Within RPBE//r²SCAN+rVV10, the reaction O(surface) + 2 HF(g) → 2 F(surface) + H2O(g) on anatase TiO2(101) following replacement of oxygen by fluorine on the bare surface, 1.7 O/nm² removed and 2 F added per O (surface unit cell of 1.16 nm²) (remark: not checked against measurements) is found to have an average reaction energy from zero to this coverage of -1.06 eV and a mean energy of reaction for raising the coverage from 0.9 per nm² to this value of -1.09 eV.
The reaction OH(surface) + 1/2 F2(g) → F(surface) + 1/2 O2(g) + 1/2 H2(g) on α-cristobalite SiO2(101) carrying 4.9 Q3 silanols per nm², with 4.9 OH per nm² exchanged for F (surface unit cell of 1.63 nm²) was studied in HSE06//r²SCAN+rVV10 (remark: not checked against measurements), where its average reaction energy from zero to this coverage equals -0.65 eV.
Within RPBE//r²SCAN+rVV10, the reaction 1/2 O2(g) → O(surface) on W(110) + 28.3 O/nm² (adsorbed on the bare surface) (surface unit cell of 0.85 nm²) (remark: r2SCAN+rVV10 missed its lab check; a rebuilt layer, which a real surface needn't reach) is found to have an average reaction energy from zero to this coverage of -2.90 eV and a mean energy of reaction for raising the coverage from 21.2 per nm² to this value of -2.58 eV.
Within RPBE//r²SCAN+rVV10, the reaction HCl(g) → Cl(surface) + 1/2 H2(g) on Ir(111) + 15.7 Cl/nm² (adsorbed on the bare surface) (surface unit cell of 0.76 nm²) (remark: r2SCAN+rVV10 missed its lab check; a rebuilt layer, which a real surface needn't reach) is found to have an average reaction energy from zero to this coverage of 0.24 eV.
Within r²SCAN+rVV10, the reaction H2O(g) → O(surface) + H2(g) on initially bare RuAl(110), after adsorbing 16.0 O per nm² (1.00 nm² cell) (remark: this method missed its lab check; a rebuilt layer, which a real surface needn't reach; r2SCAN+rVV10's magnetism here may be an artefact) is found to have an average reaction energy from zero to this coverage of -1.51 eV.
The reaction I(g) → I(surface) on Cu(111) + 6.1 I/nm² (adsorbed on the bare surface) (surface unit cell of 0.66 nm²) was studied in RPBE//r²SCAN+rVV10 (remark: r2SCAN+rVV10 missed its lab check), where its average reaction energy from zero to this coverage equals -2.10 eV.
Within RPBE//r²SCAN+rVV10, the reaction HF(g) → HF(surface, split or whole) on HF-adsorbed bixbyite Y2O3(111) (4.6 HF/nm², initially bare) (surface unit cell of 1.94 nm²) (remark: not checked against measurements; a rebuilt layer, which a real surface needn't reach) is found to have an average reaction energy from zero to this coverage of -1.86 eV and a mean energy of reaction for raising the coverage from 3.1 per nm² to this value of -1.59 eV.
Within rev-vdW-DF2//r²SCAN+rVV10, the reaction H(surface) + 1/2 Br2(g) → Br(surface) + 1/2 H2(g) on Si(110), H-capped at every top Si atom, with Br in place of 9.6 H per nm² (surface unit cell of 1.25 nm²) (remark: r2SCAN+rVV10 missed its lab check on metals; a rebuilt layer, which a real surface needn't reach) is found to have an average reaction energy from zero to this coverage of -1.07 eV.
Within HSE06//r²SCAN+rVV10, the reaction O(surface) + 2 HF(g) → 2 F(surface) + H2O(g) on F-substituted m-ZrO2(-111), initially bare, with 10.5 O per nm² removed and 2 F added for each (surface unit cell of 1.33 nm²) (remark: not checked against measurements; a rebuilt layer, which a real surface needn't reach) is found to have an average reaction energy from zero to this coverage of -1.43 eV and a mean energy of reaction for raising the coverage from 6.8 per nm² to this value of -1.07 eV.
Within rev-vdW-DF2//r²SCAN+rVV10, the reaction HF(g) → F(surface) + 1/2 H2(g) on initially bare NiSi(010), in the setting Pnma, whose b is the shortest axis, after adsorbing 0.9 F per nm² (1.13 nm² cell) (remark: not checked against measurements; a rebuilt layer, which a real surface needn't reach; the starting surface has a lower form) is found to have an average reaction energy from zero to this coverage of -1.69 eV.
Within rev-vdW-DF2//r²SCAN+rVV10, the reaction 1/2 F2(g) → F(surface) on initially bare InP(110), after adsorbing 4.1 F per nm² (1.47 nm² cell) (remark: r2SCAN+rVV10 missed its lab check on metals; a rebuilt layer, which a real surface needn't reach) is found to have an average reaction energy from zero to this coverage of -3.28 eV and a mean energy of reaction for raising the coverage from 2.7 per nm² to this value of -3.15 eV.
The reaction HCl(g) → HCl(surface, split or whole) on initially clean amorphous InGaZnO4 after adsorption of 0.9 HCl/nm² (surface unit cell of 1.16 nm²) was studied in rev-vdW-DF2//r²SCAN+rVV10 (remark: not checked against measurements; one patch of a glass that a learned potential made), where its average reaction energy from zero to this coverage equals -2.29 eV.